Computed values

Compound	Space group	System	Functional	Remark	Maximum zone-center phonon frequency (no LO-TO splitting) [cm^-1]	experimental value
cubic KNbO₃ (potassium niobate)	Pm-3m	under biaxial strain of +1.5% in the (001) plane	PET-OMAD-S (machine-learned potential)	without LO-TO splitting	472	unstrained KNbO3 (cubic, Pm-3m): highest zone-centre phonon = 815 cm⁻¹ (1180 K, LO3 mode, IR reflectance)
tetragonal AlGa₂P₃	I-4m2	under biaxial strain of +3% in the (001) plane	PBEsol	without LO-TO splitting	422	-
SrHfSb2S2	P4mm	-	PET-OMAD-S (machine-learned potential)	without LO-TO splitting	284	-
hexagonal Ta₂V₂CN₃	P-6m2	-	PET-OMAD-S (machine-learned potential)	without LO-TO splitting	620	-
NiAs-type chromium antimonide	-	-	PBEsol	without LO-TO splitting	280	-
orthorhombic ordered AlP₀.₂₅As₀.₇₅	Pmm2	-	PET-MAD-S 1.6 (machine-learned potential)	without LO-TO splitting	412	-
rutile HfO2	P42/mnm	-	PBE	without LO-TO splitting	767	HfO2 (monoclinic, P21/c): highest zone-centre phonon = 774 cm⁻¹ (highest Raman-active mode, Raman spectroscopy)
monoclinic CuIn₂Al₃O₈	Cm	-	MACE-MPA-0 (machine-learned potential)	without LO-TO splitting	710	-